Q: What does PET-OMat-S+D3(BJ) (machine-learned potential) give for a two-dimensional crystal of monoclinic ordered W₀.₅Mo₀.₅Te₂ in Cm (1 layer)?
A: The energy of formation is -0.05 eV per atom.

Task: estimate the DFT-r2SCAN result for Ga3AsSbP in Cm.
Answer: energy of formation -0.36 eV per atom

Task: estimate the rev-vdW-DF2 result for a two-dimensional crystal of monoclinic ordered Hf₀.₅Zr₀.₅NCl in C2/m (1 layer) (remark: doubtful: it includes the strain energy of another functional's geometry).
Answer: energy of formation -2.07 eV per atom

Q: What does DFT-PBE give for monoclinic MoHfAs₄ in Cm (remark: doubtful: it includes the strain energy of another functional's geometry)?
A: The energy of formation is -0.46 eV per atom.

Q: What does DFT (LDA) give for monoclinic ordered Mg₀.₂₅Cd₀.₂₅Zn₀.₅Se₀.₇₅S₀.₂₅ in Cm?
A: The energy of formation is -0.81 eV per atom.

Task: estimate the PET-OMat-S+D3(BJ) (machine-learned potential) result for trigonal ordered InSe₀.₅S₀.₅ in P3m1.
Answer: energy of formation -0.54 eV per atom

Experimentally, Cu2O (Pn-3m) has a formation enthalpy of -0.5825 eV/atom (cuprite, 298 K).
Task: estimate the RPBE result for cubic Cu₂O in Pn3̄m (remark: doubtful: it includes the strain energy of another functional's geometry).
Answer: energy of formation -0.31 eV per atom

Q: What does DFT-PBEsol give for TiCoCuAl in P4mm?
A: The energy of formation is -0.37 eV per atom.

Task: estimate the DFT-r2SCAN result for a two-dimensional crystal of trigonal B₂CTe in P3m1 (1 layer) (remark: doubtful: it includes the strain energy of another functional's geometry).
Answer: energy of formation 0.81 eV per atom

Q: What does SCAN give for tetragonal CdCaAg₄N₂I₂ in I4/mmm (remark: doubtful: it includes the strain energy of another functional's geometry)?
A: The energy of formation is -0.02 eV per atom.

Q: What does PET-OMAD-S (machine-learned potential) give for monoclinic Pt₂HfSe₂S₃Te in Cm (remark: doubtful: it includes the strain energy of another functional's geometry)?
A: The energy of formation is -0.67 eV per atom.

Task: estimate the DFT-PBEsol result for orthorhombic InIrCo₃Fe₃ in Pmmm.
Answer: energy of formation 0.06 eV per atom